Compound; Space group; System; Theory; Remark; Result
In-Ga-Zn oxide (amorphous, 3:2:1 metal atomic ratio); -; In atom (bonded to 6 O at 2.00 to 2.41 Å), defect-free, melt-quenched sample 1; r2SCAN with semicore states; "such values missed their lab check, which had only other elements; a learned potential made the glass; the sign means little, as η is near 1"; quadrupole coupling C_Q of ¹¹⁵In -175 MHz
hydroxylated α-Al2O3(0001), with 15.3 bridging OH per nm²; -; "reaction O-H* + O-SiH2(NEt2)* → (O)2SiH2* + HNEt2 (later ligand exchange; following O-H* + SiH2(NEt2)2 → O-SiH2(NEt2)* + HNEt2; the grafted Si is bonded to one O of the surface), 1.37 nm² cell"; transition-state theory on ωB97M-V//r2SCAN+rVV10; "r2SCAN+rVV10 missed its lab check on barriers; a higher saddle may lie on the way"; "log10 of the rate constant of crossing the barrier in s⁻¹ (100 °C) 1.1; log10 of the rate constant of crossing the barrier in s⁻¹ (200 °C) 3.5; log10 of the rate constant of crossing the barrier in s⁻¹ (300 °C) 5.0; log10 of the rate constant of crossing the barrier in s⁻¹ (400 °C) 6.0"
reaction Ni(tmeda)* → Ni* + tmeda* on Ni-terminated δ-Ni2Si(100) (axes b < a < c); -; tmeda: tetramethylethylenediamine; harmonic transition-state theory on optB88-vdW//rev-vdW-DF2; the same calculation in rev-vdW-DF2 missed its lab check on barriers; "log10 of the forward rate constant in s⁻¹ (200 °C) 4.8; log10 of the forward rate constant in s⁻¹ (300 °C) 6.3; log10 of the forward rate constant in s⁻¹ (400 °C) 7.4; log10 of the backward rate constant in s⁻¹ (300 °C, per site at unit coverages) 7.1"
amorphous In-Zn oxide (In:Zn = 1:2); -; "O atom (bonded to 2 In and 2 Zn; to 2 In and 1 Zn without the defect; 1.76 Å from the defect) at interstitial H (charge -1; as a hydroxyl; nearest metals Zn at 2.4 Å, In at 2.4 Å, In at 2.8 Å, Zn at 3.0 Å and In at 3.0 Å)"; HSE06 on r2SCAN geometries; "such values missed their lab check; a learned potential made the glass; it may ionize in a larger cell; metals trap two of the electrons, and in HSE06 such forms are almost never as stable as charge +1; the sign means little, as η is near 1"; quadrupole coupling C_Q of ¹⁷O 3.85 MHz
reaction BaO(g) + e⁻ → Ba⁺(g) + O⁻(g) + e⁻; -; -; ωB97M-V//ωB97X-D3(BJ); not checked against measurements; thermochemical threshold energy at 0 K 9.33 eV
titanium nitride (TiN); Fm3̄m; densely packed B-step with triangular microfacets on the N termination of the (111) surface, stepped (331) surface, 6.0 Å terraces separated by unreconstructed monolayer-high steps, edge termination favored by PBEsol at the middle of the chemical potential range, least coordinated site N with 3 neighbors, 0.67 N atoms per period short of the bulk-plus-terrace count; DFT-PBEsol; such dipoles came out smaller than the few measured ones; step dipole moment per period (positive if it lowers the work function) 1.435 D
amorphous InZnO_x (In/Zn = 2/1); -; O atom (bonded to 4 In at 2.09 to 2.31 Å), defect-free, melt-quenched sample 1; HSE06 on r2SCAN geometries; "such values missed their lab check; a learned potential made the glass; the sign means little, as η is near 1"; quadrupole coupling C_Q of ¹⁷O 2.98 MHz
fluorine incorporated in place of oxygen in the amorphous InGaZnO₄ network; -; O site with Ga–O = 1.86 Å, Zn–O = 1.97 Å and In–O = 2.21 Å before defect formation; DFT-r2SCAN; "a learned potential made the glass; not checked against measurements; one site in one model"; "reaction energy of filling the O vacancy (negative if favourable) (from ½F2, charge 0 when empty and +1 when filled, Fermi level at the conduction band minimum) -4.90 eV; reaction energy of filling the O vacancy (negative if favourable) (from ½F2, charge +2 when empty and +1 when filled, Fermi level at the conduction band minimum) -4.70 eV"
In-Ga-Zn oxide (amorphous, 5:1:3 metal atomic ratio); -; O atom (bonded to 2 In and 2 Zn at 1.96 to 2.28 Å), defect-free, melt-quenched sample 3; DFT-r2SCAN; "such values missed their lab check; a learned potential made the glass; the sign means little, as η is near 1"; "quadrupole coupling C_Q of ¹⁷O 1.74 MHz; field-gradient asymmetry η 0.99"
Co–CO bond cleavage in adsorbed Co(CO), giving Co* + CO*, on Co(0001); -; -; harmonic transition-state theory on RPBE//rev-vdW-DF2; -; "log10 of the forward rate constant in s⁻¹ (200 °C) 13.0; log10 of the forward rate constant in s⁻¹ (300 °C) 12.9; log10 of the forward rate constant in s⁻¹ (400 °C) 12.9; log10 of the backward rate constant in s⁻¹ (300 °C, per site at unit coverages) 10.9"
CCHCHC adsorbed on Ni(111); -; -; r2SCAN+rVV10//rev-vdW-DF2; the same calculation in rev-vdW-DF2 missed its lab check; formation energy (against CH4(g) and H2(g)) 5.40 eV
an N dangling bond (backed by three Ga) near the interface of Al2SiO5 on GaN(0001); -; 1.1 Å into the GaN from interface 2, the N face, (000-1), of GaN against Al2SiO5, total charge 0, reaction: N• + H2 → N-H + H; DFT-r2SCAN; "one path at one site in one model; the released atom ends up bonded, not free; not checked against measurements"; "energy of the final state relative to the neutral dangling bond alone and H2 in the gas -0.05 eV; reaction energy from separated reactants to separated products -0.12 eV"
the reaction AlH(Cp)* → Al(Cp)* + H* on Al-terminated RuAl(100); -; -; RPBE//rev-vdW-DF2; this method puts whole depositions too far uphill; reaction energy (each species adsorbed separately) 0.25 eV
cyclo[C(CH₂CH₃)(SiCl)CHCHCHCH]* decomposition to adsorbed ethylcyclopentadienyl and SiCl* over Ni/Si-terminated NiSi(111); -; -; harmonic transition-state theory on rev-vdW-DF2; this method missed its lab check on barriers; log10 of the backward rate constant in s⁻¹ (300 °C, per site at unit coverages) -0.1
amorphous Ga-Zn oxide (Ga:Zn = 5:1); -; "Zn atom (neighbours O at 1.90, 1.96, 1.98 and 2.06 Å; nearest metal Zn at 3.00 Å; 2.45 Å from the defect) at an O vacancy holding two H (charge +1; as unbonded H and H on metal; the missing O was bonded to 3 Ga; nearest metals Ga at 1.7 Å, Ga at 2.1 Å, Ga at 2.5 Å, Ga at 3.0 Å and Ga at 3.4 Å)"; LAK on r2SCAN geometries; "a learned potential made the glass; this form is never the stable one in HSE06"; "net s spin on the atom (in its PAW sphere) -0.004 electrons; net p spin on the atom (in its PAW sphere) -0.003 electrons; net d spin on the atom (in its PAW sphere) 0.005 electrons"
molybdenum (Mo); Im3̄m; silver diffusion by exchange with a vacancy, replacing molybdenum, with a molybdenum-site vacancy as its partner; optB86b-vdW on r2SCAN geometries; the same calculation in r2SCAN missed its lab check on differences between solutes; "activation energy of diffusion with equilibrium vacancies 3.60 eV; activation energy of diffusion at a fixed vacancy concentration 0.71 eV"
fluorinated monoclinic HfO2(001), with 7.6 bridging F per nm²; -; recoil ejection of O from the surface, 12.16 eV O recoil perpendicular to and away from the surface, site 1.71 Å below the outermost atom, 3 O–Hf surface bonds, cell area 1.06 nm², 0 K, one run; r2SCAN molecular dynamics; -; "force pulling the O back (at 45.47 fs) 1.37 eV/Å; force pulling the O back (at 58.73 fs) 0.71 eV/Å; force pulling the O back (at 74.39 fs) 0.41 eV/Å"
adlayer of C₂H₄ on Si-terminated IrSi(011) (axes b < a < c); -; supercell area of 1.57 nm²; RPBE//rev-vdW-DF2; not checked against measurements; "mean adsorption energy per adsorbate (negative if bound) (0.6 per nm²) -0.47 eV; mean adsorption energy per adsorbate (negative if bound) (4.4 per nm²) -0.51 eV; mean adsorption energy per adsorbate (negative if bound) (5.1 per nm²) -0.51 eV"
clean Si(001)-(2×1) apart from the reaction site; -; "reaction SiHCl2* → SiHCl* + Cl* (decomposition of an adsorbed fragment; the group's Cl moves to a surface Si atom that is three or more bonds from its site, and its Si atom bonds to a surface Si atom that is two bonds from its site) at the two atoms of one dimer (Si-SiHCl2 and Si-H), 2.36 nm² supercell"; transition-state theory on HSE06-D3(BJ)//r2SCAN+rVV10; "r2SCAN+rVV10 missed its lab check on barriers; a state with two lone dangling bonds may have a lower, spin-polarized form"; "log10 of the rate constant of crossing the barrier in s⁻¹ (from the start of the path, 400 °C) 7.1; log10 of the rate constant of crossing the barrier in s⁻¹ (from the start of the path, 600 °C) 8.3; log10 of the rate constant of crossing the barrier in s⁻¹ (from the start of the path, 800 °C) 9.1; log10 of the rate constant of crossing the barrier in s⁻¹ (from the start of the path, 1000 °C) 9.6"
gas-phase reaction TeMe(OH) → TeMe + OH; -; -; a collision-limit estimate on CCSD(T)//PBE0-D3(BJ); "not checked against measurements; spin-orbit coupling is treated only roughly"; "log10 of an upper bound on the high-pressure rate constant in s⁻¹ (200 °C) -11.6; log10 of an upper bound on the high-pressure rate constant in s⁻¹ (300 °C) -6.6; log10 of an upper bound on the high-pressure rate constant in s⁻¹ (400 °C) -3.2"
gas-phase dissociative ionization e⁻ + HfH(iPr)3 → Hf(iPr)3 + H⁺ + 2 e⁻; -; -; PBE0-D3(BJ)//ωB97X-D3(BJ); not checked against measurements; thermochemical threshold energy at 0 K 17.09 eV
gaseous SbMe(iPr); -; name: isopropyl(methyl)antimony; ωB97M-V//ωB97X-D3(BJ); not checked against measurements; adiabatic electron affinity 0.96 eV
w-Al₀.₆₇Sc₀.₃₃N(0001) capacitor with SrO-terminated SrNbO₃(001) electrodes under short-circuit boundary conditions; -; 8 cation planes thick, ordered alloy with zigzag chains of the rarer cation, cubic perovskite SrNbO3 strained to fit the film, abrupt single-domain model, planes counted from the interface that the polarization points away from; r2SCAN+rVV10; "not checked against measurements; an electrode reconstructed"; "density of states at the Fermi level in cation plane 7 0.11 per eV per cation; density of states at the Fermi level in cation plane 8 0.11 per eV per cation"
aqueous cleavage of the Si-C bond of Si(OH)3-CH=CH2 (a cluster model of a low-k film, as made or after a plasma) by HF2⁻; -; with 3 extra explicit water molecules and 1 M etchant, via an associative route; ωB97M-V/C-PCM//B3LYP-D4; "this method missed its lab check; the change with temperature is unreliable"; log10 of the Eyring rate per bond in s⁻¹ (80 °C, 1 mol/L of etchant) -7.5